LiF (Fm-3m): calculated and measured properties

Cohesive energy
- calculated, diffusion Monte Carlo, on the r2SCAN structure: 4.44 eV/atom
- calculated, DFT-r2SCAN: 4.4 eV/atom
- calculated, diffusion Monte Carlo on cohesion (with LDA's fixed nodes): 4.45 eV/atom
- calculated, RPA, on the r2SCAN structure: 4.24 eV/atom
- calculated, AFQMC: 4.461 eV/atom
- calculated, DFT-PBE: 4.33 eV/atom
- calculated, r2SCAN+rVV10: 4.46 eV/atom
- calculated, AFQMC, on the r2SCAN structure: 4.45 eV/atom
- calculated, the RPA on formation and cohesion (on r2SCAN's orbitals): 4.24 eV/atom
- calculated, the RPA on formation and cohesion (on PBE's orbitals): 4.19 eV/atom
- measured: 4.26 eV per atom (NaCl structure)
- measured: 199 kcal/mol, or 4.31 eV per atom

Bulk modulus
- calculated, vdW-DF-cx: 68.3 GPa
- calculated, DFT-PBEsol: 74.52 GPa
- calculated, revPBE+D3: 72 GPa
- calculated, AFQMC on the volume (with the RPA's size correction and r2SCAN+rVV10's curve): 77 GPa
- calculated, DFT (LDA): 86.91 GPa
- calculated, DFT-PBE: 67.36 GPa
- calculated, DFT-HSE06: 73.8 GPa
- calculated, r2SCAN+D3: 81.8 GPa
- calculated, MACE-MPA-0+D3(BJ) (machine-learned potential): 72.86 GPa
- calculated, r2SCAN, Reuss's bound at 300 K: 66.4 GPa
- calculated, DFT-r2SCAN: 78 GPa
- calculated, RPBE: 58.3 GPa
- calculated, PBE+D4: 71.28 GPa
- calculated, PBE0: 74.1 GPa
- measured: 67.1 GPa (NaCl structure, 298 K, adiabatic)
- measured: 69.58 GPa (rock salt, 295 K, adiabatic, Hill average from single-crystal constants, ultrasonic pulse)
- measured: 66.5 GPa (powder, equation-of-state fit, energy-dispersive X-ray diffraction)

Density
- calculated, DFT-PBE: 2.576 g/cm³
- calculated, PBE0: 2.67 g/cm³
- calculated, DFT-r2SCAN: 2.71 g/cm³
- calculated, DFT-PBEsol: 2.686 g/cm³
- calculated, r2SCAN0: 2.78 g/cm³
- calculated, DFT (LDA): 2.88 g/cm³
- calculated, r2SCAN+rVV10: 2.75 g/cm³
- calculated, DFT-HSE06: 2.67 g/cm³
- measured: 2.64 g/cm³ (cubic, 298 K)
- measured: 2601 kg/m³, or 2.601 g/cm³ (298 K)
- measured: 2.6 g/cm³ (single crystal, 293 K)
- measured: 2.635 g/cm³ (cubic, 293 K)